formula	symmetry	case	functional	remark	result
monoclinic YSc4AlN6(100) slab	C2/m	14.2-Å-thick slab	HSE	doubtful: the cell's symmetry or starting geometry may have kept it from a lower structure	calculated band gap 1.00 eV
trigonal ZnIn2Se4	P3m1	-	mTASK	-	hole mass (harmonic mean over directions) 0.337 m_e
hexagonal LaPdAs(11-20) slab	P63/mmc	4.4-Å-thick slab	r²SCAN	-	mean distance to the nearest neighbour 2.654 Å; distance between the film's outermost nuclei 2.372 Å; shortest distance between two atoms 2.526 Å
Heusler VCo2Ga(110) slab	-	4.0-Å-thick slab	r²SCAN	doubtful	calculated band gap 0.00 eV
PdIrTe3	Cmc21	(110) surface, 8.0 Å film	BEEF-vdW	-	density of states within about 0.2 eV of the Fermi level 0.608 states/eV per atom
tetragonal Y2FeAl5Ga	I4mm	-	GGA-PBEsol	doubtful	net moment 0.08 μB/atom
Sc9ZrAl2	P4/mmm	Ge substituting for Al, 1 in 4	GGA-PBEsol	-	substitution energy -0.72 eV
cubic SiC2N4	Pn-3m	Co dopant on a C site, substituted fraction x = 1/16	r²SCAN	-	calculated widest gap near the Fermi level 2.873 eV